First-principles data

Compound  System  Method  Remark  Result
SiOCH model surface of methylated a-SiO2 (2.8 Si-CH3/nm², 1.4 OH/nm²)  reaction [C2H3O2]* + Ru(acac)3 → acac* + [C2H3O2]Ru(acac)2 (Ru(acac)3 = tris(acetylacetonato)ruthenium) at a full inhibitor layer of acetic acid (bound by AcOH + OH* → C2H3O2* + H2O; 0.7 per nm²), 1.45 nm² cell  HSE06-D3(BJ)//r²SCAN+rVV10  not checked against measurements; a higher saddle may lie on the way; an unconfirmed saddle; crowded by its periodic images; one patch of a glass that a learned potential made; the slab may have a lower form  surface reaction barrier starting from the adsorbed state 2.59 eV
2×1-reconstructed Si(100) with both atoms of each dimer terminated by one H apiece  reaction Si-H* + SiCl4 → Si-SiCl3* + HCl, 1.18 nm² cell  optB88-vdW//r²SCAN+rVV10  r2SCAN+rVV10 missed its lab check on barriers; other bonds change too  surface reaction barrier starting from the adsorbed state 1.88 eV; apparent barrier (transition state vs. separated reactants) 1.46 eV; highest barrier measured from an on-path minimum 2.00 eV